Computed values

Crystal; System; Functional; Remark; Enthalpy at 298 K relative to the separated reactants [kJ/mol]
RhCl(PF3)2···Si2H6 precursor complex on the gas-phase silylation pathway to Rh(SiH3)(PF3)2 + SiH3Cl; singlet; r2SCAN-D4//ωB97X-D3(BJ); not checked against measurements; -133.5
intermediate formed when RhCl(CO)2 undergoes gas-phase ligand exchange with AlH(CH3)2 to yield RhH(CO)2 and Al(CH3)2Cl; singlet, with both the old and the new bonds; PW6B95-D3(BJ)//ωB97X-D3(BJ); not checked against measurements; -244.1
exit-channel complex of the gas-phase TiF4 + Al(CH3)3 → Ti(CH3)F3 + Al(CH3)2F ligand exchange; singlet; ωB97M-V//ωB97X-D3(BJ); not checked against measurements; -133.3
intermediate formed when MoOF4 undergoes gas-phase ligand exchange with AlH(CH3)2 to yield MoH(O)F3 and Al(CH3)2F; singlet, with both the old and the new bonds; PW6B95-D3(BJ)//ωB97X-D3(BJ) (ωB97X-V for some structures); not checked against measurements; -149.0